C₂As₂Te (space group #164), I replacing Te (I_Te), 1 out of 7 by PET-OMat-S (machine-learned potential) (remark: doubtful: it includes the strain energy of another functional's geometry) → substitutional energy 0.81 eV
BaSr₂Ti₃O₉ (space group #164), Sc replacing Ti (Sc_Ti) (site 2 of 2), 1 out of 6 by DFT-PBE (remark: doubtful: it includes the strain energy of another functional's geometry) → substitutional energy 1.12 eV
zinc telluride (space group #216), Sb replacing Te (Sb_Te), 1 out of 16 by DFT-PBE → substitutional energy 1.43 eV
GST-225 (space group #8), Bi replacing Ge (Bi_Ge) (site 2 of 2), 1 out of 8 by DFT (r2SCAN) (remark: doubtful: it includes the strain energy of another functional's geometry) → substitutional energy -0.33 eV
HfZrSeTe3 (space group P3m1), As substituting for Te (site 2 of 6), 1 in 18 by PBE+D3(BJ) → substitutional energy 0.81 eV
WC-type tantalum monocarbide (space group #187), Ti replacing Ta (Ti_Ta), 1 out of 18 by MACE-MPA-0 (machine-learned potential) → substitutional energy -0.01 eV
PdAu (space group P4/nmm), Cu substituting for Pd, 1 in 16 by DFT-PBE (remark: doubtful) → substitutional energy -0.17 eV
AgCu2Sn (space group P-6m2), Ge substituting for Sn, 1 in 8 by DFT (LDA) (remark: doubtful: it includes the strain energy of another functional's geometry) → substitutional energy 0.18 eV